Computed values

Within hybrid DFT (HSE06), CrNi14Cu (P4/mmm, No. 123) (remark: doubtful: the cells may be in different spin or electronic states, so their differences needn't come from the stated change) is found to have a largest on-site spin moment of 3.271 μ_B. Within r²SCAN+rVV10, the point defect Pb_Bi (site 3 of 3) in BiTeO4 (P1, No. 1) (1/8 substitution) is found to have a largest on-site spin moment of 0.176 μ_B. RbMgCrF6 (P312, No. 149) was studied in AM05+U, where its largest on-site spin moment equals 2.960 μ_B. Ag2InNiF8 (P2/m, No. 10) was studied in HSE12, where its largest on-site spin moment equals 1.707 μ_B. NaCu2H2Se2O10 (C2/m, No. 12) was studied in DFT (r2SCAN), where its largest on-site spin moment equals 0.343 μ_B. Within HSEsol, the point defect P_S (site 3 of 3) in Ba6PtS5 (C2/m, No. 12) (1/15 substitution) (remark: doubtful: differences from other cells or methods may come from unequal k-meshes, smearings or other settings) is found to have a largest on-site spin moment of 0.319 μ_B. IrF4 (Fdd2) was studied in DFT (r2SCAN), where its largest on-site spin moment equals 0.533 μ_B. A neutral Hf vacancy (site 1 of 2) in a sheet of Hf3PtS8 (36-atom cell) was studied in HLE16, where its largest on-site spin moment equals 0.447 μ_B.